Computed values

We ran DFT (PBE) on ordered Mg0.5Zn0.5O (space group P3m1) (remark: doubtful: it includes the strain energy of another functional's geometry) and found that its energy difference ΔE with respect to the C2/m phase is -41.44 meV per atom.